DFT results

Hf$_3$TaNi$_2$ in Fmm2 by SevenNet-l3i5 (machine-learned potential) -> volume 17 Å³/atom
Ti$_2$NbGe$_6$, (001)-oriented slab, approximately 14 Å in thickness, {0001}-oriented in the parent hexagonal frame, zirconium in place of the outermost titanium by DFT-PBEsol -> mean distance to the nearest neighbour 2.674 Å, height between the outermost atoms 11.51 Å, distance from a replaced site to the nearest atom of the rest of the film 2.748 Å
CaMg2Pt9 in R-3m, neutral Pt vacancy (6-fold site), 36-atom cell, from the pure elements by PET-MAD-S 1.6 (machine-learned potential) -> formation energy 1.7 eV
Bi4SSeTe4 in Cm by DFT (LDA) (remark: doubtful: it includes the strain energy of another functional's geometry) -> formation energy -0.2 eV/atom
GeSiC(110) slab in I4$_1$md, 5.9 Å thick film by DFT-PBEsol -> density of states within about 0.4 eV of the Fermi level 0.344 states/eV per atom
Sc$_5$RuAu$_4$ in P4/mmm by DFT-PBEsol -> elastic constant C33 154.2 GPa, elastic constant C44 50.94 GPa, Poisson's ratio (Hill average) 0.352
TaRh$_6$Pt$_5$ in Cmmm by DFT-PBEsol -> elastic Debye temperature 390.4 K
B3N2As in I-4m2, (100) surface, 7.1 Å film by PBEsol+D3(BJ) (remark: doubtful) -> work function 4.1 eV
wurtzite CdSe, titanium incorporated on the cadmium sublattice, 25% Ti substitution by DFT (r2SCAN) -> net spin moment of the cell 1.98 μB, largest spin moment on one atom 1.634 μB
Sc$_2$InN, (10$\bar{1}$0)-oriented slab, thickness: approx. 14 Å, indexing: ordered cell by HISS -> work function 3.4 eV
Cd$_4$Hg$_6$Se$_4$TeS$_5$ in Pm by PET-OMat-S (machine-learned potential) -> volume 29 Å³/atom
Pb4CdSe2Te3 in Cm by B1WC -> calculated band gap 1.0 eV
NbSe$_2$Br$_2$ in C2/m, 2D sheet, 2 ML by HSE06+D3 -> cleavage energy 0.2 J/m2
LaScNi$_4$ in F$\bar{4}$3m, neutral scandium antisite on the lanthanum site, 24-atom supercell, elemental reference states by PET-OMat-S (machine-learned potential) -> formation energy -0.8 eV
open-framework Si (Si24) in Cmcm by HISS -> calculated widest gap near the Fermi level 1.293 eV, calculated gap between filled and empty levels 1.293 eV; vs expt.: band gap = 1.3 eV (open-framework Si24, quasidirect)
Zr$_2$N$_2$O(100) slab in I4/mmm, 8.0 Å thick film by HISS -> calculated band gap 4.0 eV
Mo$_8$P$_5$ in Pm, neutral missing phosphorus atom (site 3 of 5), Mo-rich limit, 26-atom supercell by PET-MAD-S 1.6 (machine-learned potential) -> formation energy 1.2 eV
AcScTeO$_6$(11$\bar{2}$0) slab in P312, 10.7 Å thick film by HISS -> electron affinity 3.3 eV
ZrCoPt$_2$, (100)-oriented slab, thickness ≈ 8 Å, indexed as {110} in the underlying tetragonal cell, Fe substituted for the outermost Co by DFT-PBEsol -> work function 4.5 eV
TiTa$_4$NbC$_6$ in P3m1 by DFT (LDA) -> density of states within about 0.4 eV of the Fermi level 0.327 states/eV per atom
TiNb$_2$Si$_3$Ge$_3$ in C2 by SG4 -> density of states within about 0.4 eV of the Fermi level 0.302 states/eV per atom, energy of mixing from TiNb2Ge6 and TiNb2Si6 in the C222 structure 20.27 meV/atom
Hf3SSe3Te2 in P3m1, Sb substituting for S, 1 in 4 by r2SCAN+D3(BJ) -> substitution energy 3.1 eV
Ta$_3$NbRu$_2$ in Amm2 by vdW-DF3-opt2 -> energy of mixing from Ta2Ru and Nb2Ru in the I4/mmm structure -1.815 meV/atom
K$_2$SrSnCl$_6$ in R3, sodium incorporated on the potassium sublattice (site 2 of 2), 1 of 6 replaced by DFT-PBEsol -> calculated widest gap near the Fermi level 3.706 eV, calculated gap between filled and empty levels 3.706 eV
TiIrRh$_2$ in P4/mmm by RPA@r2SCAN -> energy of mixing from TiIr3 and TiRh3 in the Pm-3m structure 1.365 meV/atom
Mg3Zr in P4/mmm, neutral Kr interstitial, 48-atom cell, Zr-rich by hybrid DFT (HSE06) (remark: doubtful: it includes the strain energy of another functional's geometry) -> formation energy 6.4 eV
Nb3Ga2C in P4132, (001) surface, 8.8 Å film by DFT-PBEsol -> surface energy 2.7 J/m2
V$_{13}$Cr$_3$ in Amm2, neutral interstitial hydrogen, simulation box of 32 atoms by hybrid DFT (HSE06) -> density of states within about 0.4 eV of the Fermi level 0.985 states/eV per atom
Sr$_2$TaNb$_4$CO$_8$ in Imma, pair in the close arrangement by HISS -> density of states within about 0.4 eV of the Fermi level 0.139 states/eV per atom
Zn$_5$S$_4$Te(100) slab in I$\bar{4}$, 17.4 Å thick film by r2SCAN+D3(BJ) -> surface energy 1.1 J/m2
Os2AlInO8 in P-1 by DFT-PBEsol -> net magnetic moment 0.1 μB/atom
TiMnRhSn in F$\bar{4}$3m, iron incorporated on the manganese sublattice, 1 of 8 replaced by DFT-PBEsol (remark: doubtful: the moment doesn't fit the electron count, so bands are partly filled on this k-mesh) -> calculated gap between filled and empty levels 0.000 eV